GaAs (gallium arsenide), Au-on-Ga substitution, charge +1, spin 3/2, about C3v symmetry, nucleus: As with 4 Ga at 2.45 to 2.46 Å, 6.19 Å from the atom with the most spin, mean of 6 alike by HSE06 (remark: the ground state is unsure; the isotropic part lacks core polarization; in a test radical the isotropic part was over 25% off the all-electron value) → isotropic part of the ⁷⁵As hyperfine interaction 4.11 MHz, axial hyperfine interaction parameter b for ⁷⁵As (where A∥ = a + 2b) 5.97 MHz